We ran DFT (LDA) on CdZn<sub>3</sub>Ba<sub>2</sub>O<sub>6</sub> (C2) (remark: doubtful: it includes the strain energy of another functional's geometry) and found that its ΔE<sub>mix</sub> vs. Immm BaZn<sub>2</sub>O<sub>3</sub> and Immm BaCd<sub>2</sub>O<sub>3</sub> is 17.52 meV atom⁻¹.